DFT results

According to LAK on r²SCAN geometries, an O atom (bonded to 2 In, 1 Ga and 1 Zn; 3.91 Å from the defect) at an O vacancy (charge +2; the missing O was bonded to 1 In and 2 Ga; nearest metals Ga at 1.9 Å, Ga at 2.2 Å, In at 2.3 Å, Zn at 2.8 Å and Zn at 2.9 Å) in amorphous InGaZnO4 (remark: such values missed their lab check; a learned potential made the glass) has a ¹⁷O quadrupole coupling C_Q (eQV_zz/h) of 4.64 MHz.
At the HSE06 on r²SCAN geometries level, an O atom (bonded to 2 In, 1 Ga and 1 Zn at 1.93 to 2.27 Å) in In-Ga-Zn oxide (amorphous, 1:2:1 metal atomic ratio) (defect-free quenched configuration #2) (remark: such values missed their lab check; a learned potential made the glass) shows a ¹⁷O quadrupole coupling C_Q (eQV_zz/h) of -2.00 MHz.
According to LAK on r²SCAN geometries, an O atom (bonded to 1 In and 3 Zn at 1.94 to 2.17 Å) in amorphous indium-zinc oxide (1:5 In:Zn) (defect-free quenched configuration #2) (remark: such values missed their lab check; a learned potential made the glass) has a ¹⁷O quadrupole coupling C_Q (eQV_zz/h) of -1.04 MHz.
At the r2SCAN level, an O atom (bonded to 3 In and 1 Zn; 2.60 Å from the defect) at an O vacancy holding two H (charge +2; as one H on metal and a hydroxyl; the missing O was bonded to 3 In and 1 Zn; nearest metals Zn at 1.9 Å, In at 2.1 Å, In at 2.2 Å, In at 2.4 Å and In at 3.6 Å) in amorphous In-Ga-Zn oxide (In:Ga:Zn = 4:1:1) (remark: such values missed their lab check; a learned potential made the glass) shows a ¹⁷O quadrupole coupling C_Q (eQV_zz/h) of 4.40 MHz and an electric field gradient asymmetry parameter of 0.45.